Computed values

Formula, Symmetry, System, Method, Remark, (2+/0) CTL above the VBM [eV], "dε(+2/0)/dP, referenced to the VBM [meV/GPa]", "Pressure coefficient of the (+2/0) transition level relative to the conduction band, as depth below the CBM [meV/GPa]"
monoclinic HfO2, P21/c, "Mg on Hf's site next to S on O's site, in its lowest form at each charge", r2SCAN meta-GGA, its two charges lie on unlike sites or axes; not checked against measurements, 1.71, 9, -3